Simulation summary

According to DFT-HSE06, cubic BaFeO3 in Pm-3m (+2.4% biaxial strain in the (111) plane, other dimensions held) has a lowest Γ-point phonon frequency excluding acoustic modes (imaginary reported as negative) of -113.8 cm^-1.